{"formula": "orthorhombic KUS3", "sg": "Cmcm", "xc": "r²SCAN", "calculated E_gap [eV]": 1.2}
{"formula": "monoclinic VWP4", "sg": "Cm", "xc": "r²SCAN", "calculated E_gap [eV]": 0.0}
{"formula": "rhombohedral YFe3RhAs12", "sg": "R-3", "xc": "DD-r2SCANH with spin-orbit coupling", "calculated E_gap [eV]": 0.3}
{"formula": "hexagonal TlBiTe2 (thallium bismuth ditelluride)", "sg": "P6_3/mmc", "xc": "r2SCAN+rVV10", "remark": "without spin-orbit coupling", "calculated E_gap [eV]": 0.8}
{"formula": "orthorhombic MgIn3SnP5", "sg": "C222_1", "xc": "DD-r2SCANH with spin-orbit coupling", "calculated E_gap [eV]": 1.8}
{"formula": "orthorhombic Na4AgAlTe4", "sg": "Pbca", "xc": "HSE", "calculated E_gap [eV]": 2.6}
{"formula": "half-Heusler MgCuSn", "xc": "GGA-PBEsol", "calculated E_gap [eV]": 0.0}
{"formula": "hexagonal MgMo2N3", "sg": "P6_3/mmc", "xc": "GGA-PBEsol", "calculated E_gap [eV]": 0.0}
{"formula": "orthorhombic BaTeF6", "sg": "P2_12_12_1", "xc": "HSE", "calculated E_gap [eV]": 6.1}
{"formula": "monoclinic KLuYSbO6", "sg": "C2", "xc": "r²SCAN", "calculated E_gap [eV]": 3.7}
{"formula": "Sr2Cu2O5", "sg": "P2/c", "xc": "r2SCANh", "calculated E_gap [eV]": 1.6}
{"formula": "tetragonal Mg2RhPdIn2", "sg": "P-4m2", "xc": "r²SCAN", "calculated E_gap [eV]": 0.0}